Calculated properties

Within r²SCAN+rVV10 + harmonic transition-state theory on rescaled rev-vdW-DF2 geometries and vibrations, inward diffusion of N at the Sc-terminated ScSi(010) surface (axes c < a < b, the most weakly bound atom of an adsorbed layer of 10.3 N atoms/nm² (6 per cell), with the others left on the surface, from its most stable site on the surface to that up to 2.15 Å deep) (remark: not checked against measurements) is found to have a log10 of the rate constant in s⁻¹ (200 °C) of -5.7, a log10 of the rate constant in s⁻¹ (300 °C) of -2.5 and a log10 of the rate constant in s⁻¹ (400 °C) of -0.2.